Computed values

compound; symmetry; system; observed; method; remark; result
CdFe2PSi; I4mm; -; -; DFT (r2SCAN); -; mean atomic volume 13.5 A^3/atom
NTi6; P-31m; -; -; SCAN; -; DOS within ~0.2 eV of E_F 0.730 states/eV per atom
AgMgPtZr; F-43m; -; -; PET-OMAD-S (machine-learned potential); -; formation enthalpy -0.58 eV atom⁻¹
VW3Se7Te; P3m1; -; -; rVV10; -; mean atomic volume 21.9 A^3/atom
Ge3PbSi; Imm2; -; -; DFT (r2SCAN); -; "calculated density 5.914 g/cm3; average nearest-neighbour interatomic distance 2.508 Å; a-axis lattice constant 4.135 Å; unit-cell parameter b 4.138 Å; cell parameter along the c axis 29.75 Å; mean bond length between the Pb site and its 4 nearest neighbours 2.676 Å"
Ta2W; C2/m; -; -; DFT-PBEsol; without LO-TO splitting; highest phonon wavenumber at q = 0 (without LO–TO splitting) 191 cm⁻¹
Ru2Si; Fm-3m; -; -; hybrid DFT (HSE06); without LO-TO splitting; highest phonon wavenumber at q = 0 (without LO–TO splitting) 405 cm⁻¹
Co2GaNi; F-43m; -; -; HSEsol; doubtful: the cell is unstable against strain in DFT; "v_L (polycrystal) 5.939 km s⁻¹; isotropic aggregate V_S 3.012 km s⁻¹; θ_D from elastic constants 447.0 K"
BiMoN3; Cmcm; -3% biaxial strain in the (001) plane; -; HISS; -; "calculated smallest valence-to-conduction band gap at the same k-point 2.326 eV; energy difference ΔE with respect to the unstrained lattice 20.20 meV atom⁻¹; mean biaxial stress (tension positive) -8.335 GPa"
CaAs2O6; C2/m; -; -; DFT (LDA); -; lowest Γ-point phonon frequency excluding acoustic modes (imaginary reported as negative) -53.83 cm⁻¹
CuAu-ordered copper aluminum diselenide; -; -; CuAlSe2 (I-42d): band gap = 2.7 eV; hybrid DFT (HSE06); -; calculated band gap 2.15 eV
scheelite-type barium tungstate; -; -; -; DSH; -; calculated smallest valence-to-conduction band gap at the same k-point 8.290 eV
CoPdAgIn; Pmmm; -; -; DFT-PBEsol; "doubtful: it relaxed to a cell whose proportions differ from the given one's by over 8%; without LO-TO splitting"; highest phonon wavenumber at q = 0 (without LO–TO splitting) 212 cm⁻¹
Hg2Mg3SSe4; R3m; -; -; hybrid DFT (HSE06); -; calculated band gap 1.02 eV
AgAlS4Sn; I-4; -; -; B1WC; -; calculated band gap 2.69 eV
GeInSbSe; P3m1; -; -; r2SCAN+D3(BJ); -; "calculated density 5.437 g/cm3; average nearest-neighbour interatomic distance 2.631 Å; a-axis lattice constant 4.075 Å; cell parameter along the c axis 8.243 Å; mean bond length between the In site and its 4 nearest neighbours 2.642 Å"
silicon carbide; Imm2; P = 5 GPa; SiC (3C, F-43m) at ambient pressure: smallest direct gap = 5.8 eV (X5v-X1c critical point transition, assigned with band calculation, reflectivity); hybrid DFT (HSE06); -; calculated smallest valence-to-conduction band gap at the same k-point 2.550 eV
BaF5Y; P4/mmm; -; -; DFT (r2SCAN); -; "a-axis lattice constant 3.859 Å; cell parameter along the c axis 6.627 Å; calculated density 5.405 g/cm3; average nearest-neighbour interatomic distance 2.417 Å; minimum distance from F to its nearest neighbors 2.293 Å; longest center-to-vertex distance in the F coordination polyhedron 2.834 Å"
Al3Ga3InN7; R3m; -; -; PET-OMAD-S (machine-learned potential); without LO-TO splitting; highest phonon wavenumber at q = 0 (without LO–TO splitting) 783 cm⁻¹
CoMnNi4; Pmm2; P = 5 GPa; -; vdW-DF2; -; "DOS within ~0.2 eV of E_F 1.478 states/eV per atom; spin polarization ratio near the Fermi energy -29.20 %; highest spin moment of any atom 2.889 μ_B"
AlCuIrPt; Pmmm; -; -; hybrid DFT (HSE06); -; lowest Γ-point phonon frequency excluding acoustic modes (imaginary reported as negative) 85.39 cm⁻¹
karelianite (vanadium sesquioxide); -; biaxially strained by -3.6% in the (10-10) plane; unstrained V2O3 (monoclinic, C2/c): optical gap = 0.66 eV (low-temperature insulating phase); PBEsol+DMFT; -; calculated band gap 0.00 eV
CMg2NV4; P-3m1; -; -; DFT (r2SCAN); -; mean atomic volume 13.0 A^3/atom
Cl2CuLi4N; Immm; -; -; HSE12s; -; "calculated smallest valence-to-conduction band gap at the same k-point 2.729 eV; hole effective mass (harmonic mean over directions) 1.173 m₀"
C5N4; R3c; P = 2 GPa; -; rVV10; -; lowest Γ-point phonon frequency excluding acoustic modes (imaginary reported as negative) 75.96 cm⁻¹
AlGaGe2Ta8; P422; biaxially strained by -1.2% in the (001) plane; -; DFT-PBEsol; -; mean atomic volume 16.3 A^3/atom
ScFe2In; Fm-3m; -; -; DFT-PBEsol; -; θ_D from elastic constants 262.6 K
GaIn2Sb3; P3m1; -; -; DFT-PBEsol; -; "calculated density 5.637 g/cm3; average nearest-neighbour interatomic distance 2.735 Å; a-axis lattice constant 4.516 Å; cell parameter along the c axis 11.08 Å; mean bond length between the In site and its 4 nearest neighbours 2.799 Å"
CuHfMo; P4/nmm; -; -; hybrid DFT (HSE06); -; K_0 170 GPa
hexagonal-diamond Ge; P63/mmc; +2.4% biaxial strain in the (0001) plane; -; PET-OMat-S (machine-learned potential); -; "energy difference ΔE with respect to the unstrained lattice 11.35 meV atom⁻¹; mean biaxial stress (tension positive) 3.043 GPa"
cubic perovskite BaMoO3; -; -; -; WC; -; DOS within ~0.2 eV of E_F 0.376 states/eV per atom
scheelite strontium tungstate; -; [110] axis strained by +1.6%, remaining dimensions unchanged; -; DFT-PBEsol; -; calculated band gap 4.42 eV